{"compound": "tetragonal AuBSe2", "space_group": "I-42d", "method": "AM05", "formation energy [eV per atom]": 0.1}
{"compound": "triclinic C8H14O4", "space_group": "P1", "method": "PBEsol+D3", "remark": "doubtful", "electron effective mass [electron masses]": 6.79}
{"compound": "orthorhombic CoMoTaTi", "space_group": "Imm2", "method": "DFT (PBEsol)", "volume [Å³ per atom]": 15}
{"compound": "trigonal HfSnTe4", "space_group": "P-3m1", "system": "at 2 gigapascals", "method": "r²SCAN+D3(BJ)", "theoretical band gap [eV]": 0.0}
{"compound": "tetragonal Mn4Ni5", "space_group": "I4/mmm", "method": "MACE-MPA-0 (machine-learned potential)", "remark": "not the ground state", "lowest optical phonon at the zone centre (negative if imaginary) [cm⁻¹]": 140.9}
{"compound": "NbTiN", "space_group": "P4/nmm", "method": "RPA@r²SCAN", "formation energy [eV per atom]": -0.9}
{"compound": "tetragonal CuLiO4Sr2", "space_group": "P4/mmm", "method": "HSE06 hybrid DFT", "volume [Å³ per atom]": 13}
{"compound": "NbMoSe4", "space_group": "R3m", "system": "at 1.5 GPa", "method": "rev-vdW-DF2", "density of states within about 0.2 eV of the Fermi level [states/eV per atom]": 0.464}
{"compound": "trigonal Bi2Se3 (bismuth triselenide)", "space_group": "P31c", "system": "+2% (10-10) biaxial strain, out-of-plane dimension fixed", "experiment": "unstrained Bi2Se3 (rhombohedral, R-3m): band gap 0.3 eV (single crystal)", "method": "revM06", "theoretical band gap [eV]": 2.8}
{"compound": "monoclinic CoFeNiPd", "space_group": "P2/m", "method": "r2SCAN meta-GGA", "remark": "doubtful: the cell isn't fully relaxed; without LO-TO splitting", "highest zone-center phonon [cm⁻¹]": 283}
{"compound": "tetragonal FeHfMnSi2", "space_group": "I-4m2", "method": "HSE06 hybrid DFT", "remark": "doubtful: it relaxed to a cell whose proportions differ from the given one's by over 8%", "magnetic moment [μB per atom]": 1.2}
{"compound": "Bi4Ti3O12", "space_group": "I4/mmm", "method": "HSE06 hybrid DFT", "theoretical smallest direct gap [eV]": 3.717, "median energy of the optical transitions [eV]": 7.083}
{"compound": "monoclinic AgCu2Sn6", "space_group": "C2/m", "system": "fixed Au2AgSn6 cell", "method": "DFT (PBEsol)", "theoretical band gap [eV]": 0.0}
{"compound": "tetragonal BeCa3N2O", "space_group": "P4/mmm", "method": "PBEsol+U", "volume [Å³ per atom]": 14}
{"compound": "trigonal GePtS2Te2", "space_group": "P-3m1", "system": "fixed GeSnS2Te2 cell", "method": "HSE06 hybrid DFT", "theoretical band gap [eV]": 0.0}
{"compound": "monoclinic F6In2V", "space_group": "C2/m", "system": "ISPIN = 1", "method": "LDA+U", "remark": "doubtful: it includes the strain energy of another functional's geometry", "energy relative to the ferromagnetic start [meV per V atom]": 1143}